- amorphous SiO2 with 1.4 free OH per nm², recoil ejection of H from the surface, kick along the outward normal to the H atom, which has 1 H-O bond to the surface and is outermost, 1.45 nm² cell at 0 K, one trajectory after a recoil of 7.391 eV: r2SCAN molecular dynamics (remark: a learned potential made the glass) surface-normal KE of H (t = 1.45 fs) 6.64 eV, surface-normal KE of H (t = 3.06 fs) 4.26 eV, surface-normal KE of H (t = 5.01 fs) 1.93 eV, surface-normal KE of H (t = 8.22 fs) 0.71 eV, surface-normal KE of H (t = 13.77 fs) 0.33 eV
- H/W(110) at a coverage of 4.7 atoms/nm², recoil ejection of H from the surface, individual trajectory of hydrogen recoiling perpendicularly outward from the very top of the slab, initial kinetic energy 3.329 eV, 3 H–W bonds to the surface, 0 K, 0.85 nm² cell: r2SCAN molecular dynamics surface-normal KE of H (t = 2.19 fs) 2.77 eV, surface-normal KE of H (t = 4.75 fs) 1.71 eV, surface-normal KE of H (t = 8.2 fs) 0.75 eV, surface-normal KE of H (t = 13.24 fs) 0.35 eV, surface-normal KE of H (t = 20.04 fs) 0.18 eV
- H-passivated Si(111) (initially one H per top-layer Si) with HCl added at a coverage of 2.6 nm⁻², recoil ejection of H from the surface, H coordinated to 1 Si of the surface and sitting 0.70 Å below the top atom, one run after a 3.776 eV kick straight out along the normal, lateral cell area 1.15 nm², 0 K: r2SCAN molecular dynamics surface-normal KE of H (t = 2.12 fs) 2.62 eV, surface-normal KE of H (t = 4.94 fs) 1.15 eV, surface-normal KE of H (t = 9.27 fs) 0.50 eV, surface-normal KE of H (t = 15.63 fs) 0.24 eV
- Si3N4(0001) (β phase, OH coverage: 6.0 nm⁻², NH coverage: 6.0 nm⁻²), recoil ejection of H from the surface, H coordinated to 1 O of the surface and sitting 0.07 Å below the top atom, one run after a 7.51 eV kick straight out along the normal, lateral cell area 1.50 nm², 0 K: r2SCAN molecular dynamics surface-normal KE of H (t = 1.43 fs) 7.01 eV, surface-normal KE of H (t = 2.99 fs) 4.85 eV, surface-normal KE of H (t = 4.86 fs) 2.30 eV, surface-normal KE of H (t = 8.01 fs) 0.78 eV, surface-normal KE of H (t = 12.76 fs) 0.45 eV